TASK on r²SCAN+rVV10 geometries run on a shorted capacitor of polar (Pca21) ZrO2 (001) between RuAl(110) electrodes, 8 cation planes thick, CsCl-type RuAl strained to fit the film, abrupt single-domain model, polarization counted from cubic fluorite (remark: the same calculation in r2SCAN+rVV10 missed its lab check; includes any change in the interface's bonding) finished: ΔΦ_B for electrons (P away from electrode − P toward electrode) = -0.42 eV
LDA on r²SCAN+rVV10 geometries run on shorted metal-ferroelectric-metal structure of Pca2_1 ZrO2(001) with Mo(110) as top and bottom electrodes, body-centred cubic Mo strained onto a film of 8 cation planes, atomically abrupt contacts, single-domain state, zero of polarisation at cubic fluorite (remark: the same calculation in r2SCAN+rVV10 missed its lab check; includes any change in the interface's bonding) finished: ΔΦ_B for electrons (P away from electrode − P toward electrode) = 0.03 eV
LDA on r²SCAN+rVV10 geometries run on shorted metal-ferroelectric-metal structure of Pca2_1 Hf0.5Zr0.5O2(001) with W(110) as top and bottom electrodes, 8 cation planes thick, ordered alloy, bcc W strained to fit the film, abrupt single-domain model, polarization counted from cubic fluorite, with 1 O removed for each outermost cation at its top interface, at the top electrode (remark: the same calculation in r2SCAN+rVV10 missed its lab check; includes any change in the interface's bonding) finished: ΔΦ_B for electrons (P away from electrode − P toward electrode) = 0.77 eV
r²SCAN+rVV10 run on parallel-plate capacitor of wurtzite-type Ga0.67Sc0.33N(0001) with both Mo(110) plates grounded, 8 cation planes, ordered, zigzag minority-cation chains, bcc Mo matched to film, single domain (remark: this method missed its lab check; the electrode is strained by up to 5.2%; an interface reacted; includes any change in the interface's bonding) finished: ΔΦ_B for electrons (P away from electrode − P toward electrode) = -0.13 eV, eff. screening length = -0.005 Å